DFT results

Q: What does PBEsol give for NiCu$_{3}$Te$_{2}$Se$_{2}$ (space group Cmm2)?
A: The formation energy per atom is -0.1 eV per atom.

Task: estimate the TPSS result for PtPdSeS3 (space group Cm) (remark: doubtful: it includes the strain energy of another functional's geometry).
Answer: formation energy per atom -0.2 eV per atom

Q: What does r2SCAN give for Al$_{6}$Co$_{5}$Pt (space group Cmmm) (remark: doubtful: it includes the strain energy of another functional's geometry)?
A: The formation energy per atom is -0.6 eV per atom.

Task: estimate the SevenNet-l3i5 (machine-learned potential) result for In$_{4}$ZrSc$_{5}$ (space group P4/mmm) (remark: doubtful: it relaxed to a cell whose proportions differ from the given one's by over 8%).
Answer: formation energy per atom -0.4 eV per atom

Task: estimate the PET-OMat-S (machine-learned potential) result for PtNi$_{2}$IrSc$_{2}$ (space group C2/m).
Answer: formation energy per atom -0.8 eV per atom

Q: What does PBEsol give for Sn$_{4}$AgAuNi$_{2}$ (space group C2/m)?
A: The formation energy per atom is -0.2 eV per atom.

Q: What does r2SCAN give for Zn$_{6}$CuPtBa$_{2}$ (space group R$\bar{3}$m)?
A: The formation energy per atom is -0.3 eV per atom.

Task: estimate the r2SCAN+D3(BJ) result for La$_{2}$CaBa$_{3}$N$_{4}$ (space group Pm).
Answer: formation energy per atom -1.1 eV per atom

Task: estimate the r2SCAN result for Co4NiCu (space group P3m1).
Answer: formation energy per atom 0.0 eV per atom

Task: estimate the LDA result for Nb$_{3}$Ti$_{3}$Ge$_{4}$ (space group Amm2) (remark: doubtful: it includes the strain energy of another functional's geometry).
Answer: formation energy per atom -0.6 eV per atom

Q: What does WC give for CoPTe (space group P2$_{1}$/c) (remark: doubtful: it includes the strain energy of another functional's geometry)?
A: The formation energy per atom is -0.4 eV per atom.

Q: What does HSE06 give for AlFe$_{2}$ (space group I4$_{1}$/amd) (remark: doubtful: it includes the strain energy of another functional's geometry)?
A: The formation energy per atom is -0.2 eV per atom.

Task: estimate the LDA result for SnAu$_{3}$Cu$_{2}$ (space group P1).
Answer: formation energy per atom 0.0 eV per atom

Q: What does LDA give for InGa7 (space group I4/mmm) (remark: doubtful: it includes the strain energy of another functional's geometry)?
A: The formation energy per atom is 0.1 eV per atom.

Task: estimate the HSE06 result for CoTi$_{3}$Hf$_{3}$Sb$_{2}$ (space group P$\bar{6}$2m).
Answer: formation energy per atom -0.4 eV per atom

Task: estimate the LDA result for Pd7In3 (space group C2/m) (remark: doubtful: it includes the strain energy of another functional's geometry).
Answer: formation energy per atom -0.5 eV per atom

Q: What does PBEsol give for InZn$_{3}$Sr$_{2}$Ge$_{4}$ (space group P$\bar{4}$m2)?
A: The formation energy per atom is -0.4 eV per atom.

Q: What does AM05 give for B19 AuTi martensite (remark: doubtful: it includes the strain energy of another functional's geometry)?
A: The formation energy per atom is -0.4 eV per atom.

Q: What does r2SCAN give for AgK$_{2}$Rb$_{3}$Sb$_{2}$ (space group R$\bar{3}$m)?
A: The formation energy per atom is -0.5 eV per atom.

Task: estimate the PBEsol result for SnAl$_{2}$MgAs$_{4}$ (space group I$\bar{4}$2m).
Answer: formation energy per atom -0.3 eV per atom

Task: estimate the PET-OMat-S (machine-learned potential) result for Fe$_{2}$USi$_{2}$ (space group I4/mmm).
Answer: formation energy per atom -0.5 eV per atom

Task: estimate the PET-OMat-S+D3(BJ) (machine-learned potential) result for HfCs$_{2}$BrCl$_{4}$I (space group I4mm).
Answer: formation energy per atom -2.1 eV per atom

Q: What does WC give for Mg$_{2}$Ge$_{2}$Se$_{3}$Te$_{3}$ (space group Cm) (remark: doubtful: it includes the strain energy of another functional's geometry)?
A: The formation energy per atom is -0.4 eV per atom.

Task: estimate the LDA result for Pt$_{3}$Ba (space group R$\bar{3}$m) (remark: doubtful: it includes the strain energy of another functional's geometry).
Answer: formation energy per atom -0.5 eV per atom